compound, space group, theory, remark, result
ordered Hf0.75Zr0.25O2, Pmm2, PET-MAD-S 1.6 (machine-learned potential), -, average volume per atom 11.2 A^3/atom
mercury arsenide Hg3As2, Pn-3m, PET-MAD-S 1.6 (machine-learned potential), without LO-TO splitting, maximum zone-center phonon frequency (no LO-TO splitting) 129 cm^-1
Ba3TaPb2O9, P4/mmm, DFT (LDA), -, mean density of states in a window of roughly ±0.4 eV centred on E_F 0.067 states/eV per atom
barium titanium tin oxide Ba2TiSnO6, P4/mmm, DFT-PBE, -, cell parameter a 5.788 Å; c lattice constant 4.115 Å; ρ 6.471 g/cm^3; average nearest-neighbor distance ⟨d_NN⟩ 2.191 Å